Computed values

According to SevenNet-l3i5 (machine-learned potential), BaSrSnTiO₆ in Pmm2 has a bulk modulus K of 133 GPa.
According to GGA-PBEsol, MgZnGeO₄ in Imma (remark: doubtful) has a harmonic mean of the directional hole effective masses of 2.566 m0.
According to GGA-PBE, PdNiSi₂ in Pmc2₁ has a lattice constant a of 3.399 angstrom, a b lattice parameter of 5.928 angstrom, a c lattice constant of 5.409 angstrom, a ρ of 6.742 g/cc and an average nearest-neighbor distance of 2.348 angstrom.
At the GGA-PBE level, La₂YLuO₆ in Pm (+1.6% isotropic strain within the (100) plane) shows a strain energy of 5.129 meV/atom and a ⟨σ_∥⟩ (tension positive) of 3.322 GPa.
According to PBE0@PBE, WMo3Se2Te6 in P-6m2 has a theoretical direct band gap of 1.770 eV.
According to PET-OMat-S (machine-learned potential), NiPtAg₂Ru₄ in P4/mmm has an E_form of 0.62 eV/atom.
According to r²SCAN+rVV10, In₂B₄N₅As in Cm has a theoretical E_g of 0.00 eV.
According to GGA-PBEsol, Ge₂Bi₂STe₄ in Cm has a theoretical direct band gap of 0.428 eV.
According to GFN1-xTB (tight binding), Ge₃Si₅ in P3m1 (-1.5% isotropic strain within the (0001) plane) has a theoretical direct band gap of 0.802 eV.
According to HSEsol, ScAl₂N₃ in P6₃mc (strained +1.12% in shear between [11̄00] and [112̄0]) has a theoretical E_g of 4.48 eV.
At the GGA-PBE level, YZnPb in Imma shows a N(E) within ~0.2 eV of E_F of 0.723 states/eV per atom.
At the PET-OMat-S (machine-learned potential) level, Si₂CGe in P3m1 shows a volume of 15.3 Å³/atom.
According to PBE+D3(BJ), 1T-HfSe2 in P-3m1 (+1.5% shear strain between [11-20] and [0001]) has an average nearest-neighbor distance of 2.665 angstrom, a minimum first-shell coordination distance d_min of Se of 2.665 angstrom and a d_max from Se to its first coordination shell of 2.667 angstrom.
According to GGA-PBEsol, CuGaSe₂ in Pmn2₁ (-1% isotropic strain within the (100) plane) has a N(E) within ~0.2 eV of E_F of 0.043 states/eV per atom, a strain energy of 1.455 meV/atom and a ⟨σ_∥⟩ (tension positive) of -1.063 GPa.
According to SevenNet-l3i5 (machine-learned potential), PbHgSSe in P3m1 (under 2 GPa pressure) has a volume of 32.0 Å³/atom.
According to MACE-MPA-0 (machine-learned potential), La₃FeAl₂O₉ in P4/mmm has a VRH shear modulus G of 110.7 GPa, a polycrystalline Young's modulus (Hill) of 277.3 GPa, a C11 of 318.9 GPa, a C12 of 120.2 GPa, a C13 of 122.4 GPa and a C33 of 311.2 GPa.